DFT results

transition-state theory on optB88-vdW//r²SCAN+rVV10 run on bare Ru(0001), reaction Hf(NMe2)4 → C8H23HfN4* + H* (by C-H scission; Hf(NMe2)4 = tetrakis(dimethylamido)hafnium) at a full inhibitor layer of butanal (bound by butanal → C4H7O* + ½ H2; 3.8 per nm²), 1.57 nm² cell, gas at 10 Pa (remark: not checked against measurements; a product has no bond to the surface, and might desorb; assumes that the H is carried off; with estimated vibrations) finished: common logarithm of the net per-site reaction rate in s⁻¹ at 150 °C, competition from other reactions ignored = -10.2, common logarithm of the net per-site reaction rate in s⁻¹ at 250 °C, competition from other reactions ignored = -9.5, common logarithm of the net per-site reaction rate in s⁻¹ at 350 °C, competition from other reactions ignored = -9.0